Formula & Space group & System & Functional & Remark & Result \\
\hline
low-cristobalite SiO₂(101) carrying 4.9 single silanol (≡Si–OH) sites per nm² & - & etch step (*CH2)SiF3 + HF(g) → *CH3 + SiF4(g) (HF breaking the last Si-C back bond), 1.63 nm² surface cell & HSE06-D3(BJ)//r²SCAN+rVV10 with a CCSD(T) cluster correction & not checked against measurements & E_ads of the reactant (negative if bound) -0.57 eV; reaction energy from separated reactants to separated products -1.08 eV; reaction energy before product desorption (relative to isolated reactants) -1.28 eV; E_des of the gaseous product 0.20 eV \\
magnesium aluminium oxide spinel & - & Au(Mg) & DD-RSH-CAM & this method missed its lab check on levels & zero-phonon transition energy for electron capture by the q = 0 defect 4.80 eV; lattice reorganization energy λ (e⁻ capture, initial q = 0) 1.24 eV; average phonon energy for electron capture in charge state 0 83 meV; classical electron capture barrier for charge state 0 2.56 eV; emission peak energy for radiative electron capture in charge state 0 3.56 eV; free-to-bound emission linewidth at room temperature (electron capture in charge state 0) 0.79 eV \\
aqueous conversion of [Ti(NH2OH)(H2O)5]³⁺ (octahedral, doublet, ligand bound by 1 O on N, protonated at amine N) to [Ti(NH2OH)(H2O)6]³⁺ (capped trigonal prismatic, doublet, ligand bound by 1 O on N, protonated at amine N) & - & balanced by liquid water; ligand, in any protonation state: hydroxylamine & ωB97M-V/SMD//B3LYP-D4 with no outer waters & not checked against measurements & ΔG°(25 °C) 21.2 kJ mol⁻¹ \\
amorphous Ga-Zn oxide (Ga:Zn = 2:1) & - & O atom (bonded to 1 Ga and 3 Zn; 3.27 Å from the defect) at interstitial H (charge +1; as a hydroxyl; nearest metals Ga at 2.4 Å, Zn at 2.4 Å, Ga at 2.6 Å, Ga at 3.1 Å and Ga at 3.3 Å) & r2SCAN & such values missed their lab check; a learned potential made the glass & ¹⁷O QCC (C_Q) -3.45 MHz; EFG tensor asymmetry 0.34 \\
gaseous MoCp(NH2) & - & name: amido(cyclopentadienyl)molybdenum & binary-encounter-Bethe (BEB) theory on G0W0 levels//ωB97X-D3(BJ) & not checked against measurements & electron-impact TICS at 50 eV 22.2 Å²; electron-impact TICS at 70 eV 22.9 Å²; electron-impact TICS at 100 eV 22.0 Å²; electron-impact TICS at 200 eV 17.1 Å²; electron-impact TICS at 500 eV 9.94 Å²; electron-impact TICS at 1000 eV 6.00 Å² \\
amorphous Ga-Zn-O with Ga:Zn = 1:2 & - & H atom (neighbours Zn at 1.53 Å (which has 2 O); nearest O at 2.73 and 3.01 Å) at an O vacancy with one H 2.4 Å away (charge -1; as H on metal; the missing O was bonded to 1 Ga and 3 Zn; the metals nearest to the vacant site are Zn at 1.6 Å, Ga at 1.8 Å, Zn at 2.0 Å, Zn at 2.5 Å and Zn at 3.5 Å) & r2SCAN & such values missed their lab check, which had only other elements; a learned potential made the glass; metals trap two of the electrons, and in HSE06 such forms are almost never as stable as charge +1 & ²H quadrupolar coupling constant (C_Q) 0.076 MHz; EFG tensor asymmetry 0.03 \\
monoclinic HfO₂ (-111) surface, originally unterminated, in which S replaces O at 5.3 per square nanometre & - & recoil ejection of HfS3 from the surface, HfS₃ kicked as a unit along the outward surface normal, shared ligands included, bound by 3 Hf-O and 5 S-Hf bonds, Hf 1.44 Å below the topmost atom, 1.31 nm² supercell, T = 0 K & r2SCAN & - & mean Hf–O anchoring bond length, pre-kick 2.11 Å; mean S–Hf anchoring bond length, pre-kick 2.53 Å; mean Hf-S bond length within the group before the kick 2.51 Å; sum of Bader charges over the group's atoms prior to recoil -0.91 e; pre-recoil Bader charge QB of the Hf that receives the kick 2.37 e; pre-recoil average Bader net charge of the hafnium atoms bonded to it 2.50 e \\
aluminium nitride & - & Ni(Al), charge -2, spin 1/2, about Cs symmetry, nucleus: N with 3 Al at 1.82 Å and 1 Ni at 2.06 Å, 2.06 Å from the atom with the most spin & DD-PBE0 on HSE06 geometries & - & ¹⁴N Fermi contact hyperfine constant 4.90 MHz; ¹⁴N anisotropic hyperfine constant b (A∥ = a + 2b) 1.15 MHz; ¹⁴N NQCC 0.40 MHz; net unpaired spin inside the atomic Voronoi polyhedron 0.009 electrons \\
adsorbate-free Ru(0001) & - & surface Ru atom (bonded to 9 Ru, and to O of the adsorbate; 0.1 Å above the adsorbate-free surface's top heavy atom; one of 3 alike) beside intact adsorbed Hf(OtBu)4, surface concentration Γ = 0.63 nm⁻² & RPBE ΔSCF on r²SCAN+rVV10 geometries & its lab check passed, but had no case like this & Ru 3d5/2 core-level binding energy (CLBE, Fermi-level reference, aligned to one measured peak) 279.83 eV; Ru 3d5/2 core-level shift with respect to the substrate line -0.17 eV \\
the transition state of the gas-phase abstraction Ru(dmbd)(CO)3 + O → Ru(CH3C(CH2)C(CH2)CH2)(CO)3 + OH & - & triplet path; dmbd: 2,3-dimethylbutadiene & ωB97X-D3(BJ) & - & imaginary frequency magnitude 1879 cm⁻¹; d(Ru–O) of the additional bond between the reactants 1.99 Å; Ru-O MBO (additional reactant–reactant bond) 0.85; q_Hirshfeld (first reactant fragment) 0.36 e; net unpaired spin population on the atoms from the first reactant 1.39 \\
argutite (germanium(IV) oxide) & - & Tc(Ge), charge -1, spin 1, about D2h symmetry, nucleus: Tc with 6 O at 2.00 to 2.01 Å, part of the defect and with the most spin & DD-PBE0 on HSE06 geometries & not checked against measurements & quadrupole coupling constant CQ of ⁹⁹Tc -52.4 MHz \\
rupture of the silicon–oxygen bond of the low-k organosilicate model compound Si(CH₃)(OH)₂-OSiH₃ by the OH⁻ anion in an aqueous medium & - & microsolvated by 6 extra waters, 1 mol/L etchant, associative route & ωB97M-V/SMD//B3LYP-D4 & this method missed its lab check & largest free energy barrier at 25 °C measured from the reactants or any preceding minimum 61.1 kJ mol⁻¹; log₁₀(k_TST/s⁻¹) per bond (25 °C, [etchant] = 1 M) 2.1; Eyring log(k2/M⁻¹ s⁻¹) per bond at 25 °C and infinite dilution 5.1 \\
reconstructed bare β-Si₃N₄(0001) & - & one impact of a neutral 50 eV Ar atom, incidence 0° from the normal, target 0.1 Å from the outermost atom, N, straight path 0.10 Å from N at the top and 1.47 Å from Si located 0.6 Å below the top, T_slab = 0 K, depth counted down from the host's highest atom, negative above & r²SCAN molecular dynamics & one trajectory, not a mean & shortest projectile–atom distance in the 0.8 fs snapshot 3.37 Å; shortest projectile–atom distance in the 5 fs snapshot 2.72 Å; shortest projectile–atom distance in the 9.2 fs snapshot 2.09 Å; shortest projectile–atom distance in the 13.5 fs snapshot 1.56 Å; shortest projectile–atom distance in the 19.1 fs snapshot 1.27 Å; shortest projectile–atom distance in the 27.4 fs snapshot 1.93 Å \\
bare Ir(111) & - & band of the rock of CH3 bonded to Si (the 3rd highest in wavenumber of 3 such; one mode per cell) at the reacting site before the step Cl* + SiMe3* → SiMe3Cl (earlier: SiMe3Cl dissociates at its bond to Cl), 1.0 nm² cell & r²SCAN+rVV10 & not checked against measurements & out-of-plane IR intensity per cell 0.0 km/mol \\
clean Si(001)-2×1, with its top three layers of Ge & - & reaction SiH4(g) → SiH3* + H* (dissociative adsorption) at the two atoms of one dimer (bare Ge and bare Ge), 2.36 nm² cell & r²SCAN+rVV10 & this method missed its lab check on barriers & barrier height referenced to the adsorbed state 0.68 eV; ETS relative to separated reactants 0.29 eV; energy barrier of the reverse step 1.79 eV; overall kinetic barrier (largest cumulative energy climb between any state and a later one) 0.68 eV \\
copper & Fm-3m & (100) cleavage through a layer of interstitial He, 3.92 He atoms/nm² (1 per 4 primitive surface cells), charge-neutral supercell, cleaved between atomic layers 1.79 Å apart & RPBE on rescaled r²SCAN geometries & not checked against measurements & change in relaxed cleavage energy per helium atom (energy of segregation from the crystal to the cleaved surface, negative means embrittlement) -4.08 eV; relative change in relaxed work of separation with respect to the pure crystal -97.3 %; relaxed work of separation W_sep (both surfaces combined) 0.068 J/m^2 \\
bare Mo(110) & - & band of the Si-Cl stretch of Cl bonded to Si (mixed with the symmetric Mo-Si stretch of Si bonded to Cl and three Mo; one mode per cell) at the reacting site after the step SiH2Cl2 → SiH2Cl* + Cl*, 1.1 nm² cell & rev-vdW-DF2 & not checked against measurements; the product may have lower forms & out-of-plane IR intensity per cell 75 km/mol \\
SiH3N(CH3)2 adsorbed on Si-terminated CoSi2(111) precovered with 2.7 Me-amd per nm² & - & 1.49 nm² cell, Me-amd: N,N'-dimethylacetamidinate & optB88-vdW//rev-vdW-DF2 & the same calculation in rev-vdW-DF2 missed its lab check on clean surfaces; an adsorbed state may be short-lived; the layer has a lower arrangement that the search missed & surface binding energy of the adsorbate, Eb (negative if bound) -0.59 eV \\
amorphous In-Zn-O with In:Zn = 2:1 & - & In atom (bonded to 5 O at 2.05 to 2.19 Å), quenched structure 7, no defects & LAK on r²SCAN geometries & such values missed their lab check, which had only other elements; a learned potential made the glass; the sign means little, as η is near 1 & C_Q (e²qQ/h) of ¹¹⁵In 193 MHz \\
gas-phase oxidative addition Rh(MeCp) + GeH4 → RhH(GeH3)(MeCp) & - & - & r²SCAN-D4//ωB97X-D3(BJ) & the same calculation in ωB97M-V missed its lab check on transition metals' reaction enthalpies; a species has a lower, rearranged form; a species has a lower isomer & reaction enthalpy ΔHr (298 K) -205.7 kJ mol⁻¹ \\
gas-phase dissociative ionization e⁻ + ZrH(NHMe)3 → Zr(NHMe)3 + H⁺ + 2 e⁻ & - & - & CCSD(T)//ωB97X-D3(BJ) & not checked against measurements & thermodynamic threshold energy at 0 K 16.78 eV \\
regular Si-Si bond near the Si₄O₅N₂/Si(001) interface with an O atom added & - & at a depth of 0.1 Å in amorphous Si₄O₅N₂ from interface 2 & HSE06 & one site in one model; shallow levels aren't counted; the defect moves or rebonds away from this site & stable defect charge state q from VBM to CBM of Si 0.00 e \\
Si₃H₈* → SiH₃SiH₂SiH₂* + H* on Ni-precovered, Si-terminated NiSi₂(111) (15.6 Ni/nm²) & - & surface cell area 1.15 nm² & optB88-vdW//rev-vdW-DF2 & the same calculation in rev-vdW-DF2 missed its lab check on clean surfaces' barriers; an adsorbate has partly split; it may split as it lands & transition-state energy relative to the adsorbed reactant 0.25 eV \\
surface reaction Al(N(CH₃)₂)3(ads) + RuCl₂(CO)₃(ads) → Al(N(CH₃)₂)3Cl(ads) + RuCl(CO)₃(ads) on Al/Ru-terminated RuAl(110) & - & - & harmonic transition-state theory on rev-vdW-DF2 & this method missed its lab check on barriers; the saddle is only one stage's, and another may be higher; a much lower path may exist; DFT didn't follow the whole path & log10 k_fwd (s⁻¹ per site, unit coverages) at 200 °C -19.9; log10 k_fwd (s⁻¹ per site, unit coverages) at 300 °C -14.1; log10 k_fwd (s⁻¹ per site, unit coverages) at 400 °C -10.0; log10 of the site-normalized backward rate constant in s⁻¹ at unit coverages, 300 °C -16.5 \\
titanium disilicide & P6₂22 & C40-type, sheared along [01-10] on the (0001) plane, remaining stresses relaxed to zero & r2SCAN & - & shear-induced dilatation at 21% shear strain -0.1 %; shear-induced dilatation at 23.5% shear strain 0.1 %; shear-induced dilatation at 24.5% shear strain 0.2 %; shear-induced dilatation at 25.4% shear strain 0.4 %; shear-induced dilatation at 26.2% shear strain 0.6 %; shear-induced dilatation at 28% shear strain 0.8 % \\
ordered In₀.₂₅Al₀.₇₅As & P-43m & vanadium-for-indium substitution, ordered alloy, chemical potentials referenced to the elemental phases & r²SCAN with HSE06 band edges & not checked against measurements & formation energy (EF = Eg/2) 0.70 eV; most stable charge state with the Fermi level at midgap 0.00 e \\
alpha-aluminum(III) oxide & - & Ptᵢ, total magnetic moment 1 μB for q = -1 and 0 μB for q = -2, metastable configuration at q = -1 & HISS + one-dimensional multiphonon theory with HSE06 coupling & one charge is never the lowest (negative U); one vibration describes it poorly; depends on where the coupling is taken; such values missed their lab check badly, and real capture can be far faster & electron capture cross section by direct multiphonon emission at room temperature for the defect in charge state -1 2.9e-21 cm² \\
amorphous In-Zn oxide (In:Zn = 1:3) & - & O atom (bonded to 1 In and 3 Zn; 3.69 Å from the defect) at interstitial H (charge +1; as a hydroxyl; nearest metals Zn at 2.4 Å, Zn at 2.4 Å, Zn at 2.5 Å, Zn at 2.5 Å and In at 3.0 Å) & LAK on r²SCAN geometries & such values missed their lab check; a learned potential made the glass; includes a lasting rearrangement of the glass & ¹⁷O QCC (C_Q) 1.03 MHz \\
niobium monoarsenide & I4₁md & freestanding 1.65-nm-diameter nanowire oriented along the [100] direction, 42 atoms per unit cell, composition Nb₂₁As₂₁ & r2SCAN & - & fraction of bulk bonds broken in the ideal cut (bond cutoff 3.16 Å) 14 %; proportion of under-coordinated atoms in the unrelaxed, as-cut geometry 40 % \\
cubic Y2O3 & Ia-3 & Ni on Y's site, charge 0, spin 1/2, on the Y site with 6 O at a mean 2.28 Å, about Ci symmetry, nucleus: Ni with 4 O at 2.00 Å, part of the defect and with the most spin & DD-PBE0 on HSE06 geometries & - & net unpaired spin inside the atomic Voronoi polyhedron 1.144 electrons \\
Ge(001) surface with a 2×1 surface unit cell and Cl termination & - & reaction Sn (second layer) + Ge (top layer) → Sn (top layer) + Ge (second layer) (direct exchange between the top two layers; the two bonded atoms swap places directly, with no adatom or vacancy to help), 2.56 nm² surface cell & transition-state theory on RPBE//r²SCAN+rVV10 & not checked against measurements; a structure isn't fully relaxed; this method's largest rise lies between other states & log₁₀ of the first-order rate constant for barrier crossing at 300 °C, in s⁻¹ 1.1; log₁₀ of the first-order rate constant for barrier crossing at 400 °C, in s⁻¹ 3.1; log₁₀ of the first-order rate constant for barrier crossing at 500 °C, in s⁻¹ 4.5 \\
ordered Hf₀.₅Zr₀.₅O₂ & Pc & N(O)–Sc(Hf) pair, polar orthorhombic phase, Hf and Zr in alternate (001) planes, charge +1, spin 1/2, on the O site with 2 Hf and 1 Zr at a mean 2.11 Å, about C1 symmetry, nucleus: Sc with 6 O at 2.00 to 2.27 Å and 1 N at 2.08 Å, part of the defect, 2.08 Å from the atom with the most spin & HSE06 & transition-metal guests' couplings missed their lab check & isotropic ⁴⁵Sc hyperfine coupling constant A_iso -8.69 MHz; axial anisotropic part b of the scandium-45 hyperfine tensor (A∥ = a + 2b) 3.18 MHz \\